According to r2SCAN+rVV10, a surface W atom (bonded to H and 10 W; level with the adsorbate-free surface's top heavy atom; one of 3 alike) beside reacted H2Se (split into Se (on W) and 2 × H (on W)) on bare W(110) (coverage 0.88 per nm²) (remark: other products may be lower) has a d(W–H) of 1.91 Å, a min. W-W bond distance of 2.68 Å and a largest bonded W–W distance of 3.16 Å.